Calculations on a neutral Mg vacancy (14-fold site) in Mg3Sc4Al (space group P4/mmm) (32-atom cell, from the pure elements) with PET-OMat-S (machine-learned potential) yield a defect formation energy of 1.56 eV.

Calculations on the (100) surface of Sr5S4Se (space group C2/m) (18.4 Å film) with HSEsol yield an ionization energy of 4.04 eV.

With DFT-HSE06, we obtain for an iron substitutional on cobalt in CoPtGe2 (space group No. 11) (on 1 of 8 sublattice sites) a density of states within about 0.4 eV of the Fermi level of 0.154 states/eV per atom.

Calculations on a VMo3Ga2C2(11-20) slab (space group No. 156) (film 4.5 angstroms in thickness) with DFT-HSE06 (remark: doubtful: the average over energy may be far from the value at the Fermi level itself, and can even change the other way) yield a density of states within about 0.2 eV of the Fermi level of 0.389 states/eV per atom.

Calculations on a film, in (101) orientation, of YNi2Cu4 (around 8 Å in thickness, indices relative to the ordered structure's axes, outermost Cu exchanged for Ag) with DFT-r2SCAN yield a work function of 4.51 eV.

Calculations on TiNbCN (space group No. 187) with r²SCAN+SOC yield an energy of formation of -1.16 eV/atom.

With DFT-HSE06, we obtain for a gold substitutional on copper in Mg5CuO6 (space group No. 12) (on 1 of 4 sublattice sites) (remark: doubtful: it includes the strain energy of another functional's geometry) a substitution energy of 3.44 eV.

With DFT-r2SCAN, we obtain for a molybdenum substitutional on iron (site 4 of 5) in Fe7Pt3Ni2 (space group No. 10) (on 1 of 14 sublattice sites) (remark: doubtful: it includes the strain energy of another functional's geometry) a substitution energy of 0.57 eV.

With HISS, we obtain for TiIr6Rh (space group No. 225) a density of states within about 0.4 eV of the Fermi level of 0.548 states/eV per atom.

Calculations on a CaAg4Zn2(101) slab (space group No. 139) (film 12.5 angstroms in thickness) with DFT-PBEsol yield a work function of 4.30 eV.

Calculations on a SrAuZnSi2(100) slab (space group No. 119) (film 8.5 angstroms in thickness) with DFT-PBEsol yield a surface energy of 1.03 J/m2.

Calculations on a gold substitutional on silver (site 3 of 3) in Ag3Cu3P2S8 (space group No. 1) (on 1 of 6 sublattice sites) with DFT-HSE06 (remark: doubtful: the result may have an error that comes from the set-up or the analysis) yield a mean distance from the doped site to its 4 nearest neighbours of 2.564 Å.

Calculations on Ti2Sn (space group No. 194) with TASK yield a density of states within about 0.4 eV of the Fermi level of 0.664 states/eV per atom.

Calculations on a Pb4SnSSe4(010) slab (space group No. 12) (film 6.4 angstroms in thickness) with revTPSS yield a computed band gap of 0.00 eV.

With DFT-PBEsol, we obtain for a film, in (001) orientation, of Ba4PbAt4 (around 11 Å in thickness, indices relative to the ordered structure's axes, outermost At exchanged for I) a mean distance to the nearest neighbour of 3.421 Å, a height between the outermost atoms of 8.468 Å and a distance from a replaced site to the nearest atom of the rest of the film of 3.393 Å.

With BLYP, we obtain for neutral oxygen in an interstitial position in PbCo2F6 (space group No. 162) (vs. pure elements, 27 atoms/cell) (remark: doubtful: it includes the strain energy of another functional's geometry) a defect formation energy of 0.38 eV.

Calculations on a tin substitutional on titanium in B11 TiAu (space group No. 129) (on 1 of 16 sublattice sites) with GAM (remark: doubtful: it includes the strain energy of another functional's geometry) yield a substitution energy of 0.06 eV.

With DFT-PBEsol, we obtain for a (010) film of CaMg2Cu2 (about 9 Å thick (on the ordered crystal's own axes), with Hg for the outermost Mg) a density of states within about 0.2 eV of the Fermi level of 0.548 states/eV per atom.

Calculations on a neutral Li vacancy (site 3 of 3) in Li2TaO3 (space group C2/m) (36-atom cell) with HSEsol yield a computed widest gap near the Fermi level of 2.839 eV, a computed gap between filled and empty levels of 0.169 eV, a net spin moment of the cell of 0.999 μB and a largest spin moment on one atom of 0.176 μB.

Calculations on a neutral Ir-on-Mn antisite in IrMnO4 (space group I41md) (24-atom cell) with DFT-r2SCAN yield a mean outward shift of the defect site's first shell of neighbours of 0.052 Å and a largest shift of a host atom of 0.066 Å.

With DFT-HSE06, we obtain for an Y2Au2Pb(100) slab (space group No. 136) (film 7.9 angstroms in thickness) a computed band gap of 0.00 eV.

Calculations on a bismuth substitutional on titanium in magnesium orthotitanate (Mg2TiO4) (space group No. 55) (on 1 of 4 sublattice sites) with AM05 (remark: doubtful) yield a net spin moment of the cell of 0.471 μB and a largest spin moment on one atom of 0.085 μB.

Calculations on Pd5AuBi2 (space group No. 139) with DFT-PBEsol (remark: doubtful) yield a density of states within about 0.4 eV of the Fermi level of 0.738 states/eV per atom.

With DFT-r2SCAN, we obtain for Ca substituting for Mg (next to 3 Ag, 4 Au, 6 Mg and 1 Rh) in Mg4RhAu2Ag (space group R-3m) (1 in 16) a substitution energy of 0.42 eV.